[HSE06] gamma-caesium lead iodide (space group Pnma, no. 62): computed band gap = 3.25 eV
[HSE06] monoclinic BaSrTl4S4 (space group P2/m, no. 10): computed band gap = 2.09 eV